Computed values

DD-PBE0 on HSE06 geometries predicts that manganese at the gallium position in GaAs (defect charge -1, electron spin 5/2, local symmetry close to T$_d$) has a total net spin on arsenic atoms of 0.24 electrons, a total net spin on gallium atoms of 0.22 electrons and a total net spin on manganese atoms of 4.54 electrons.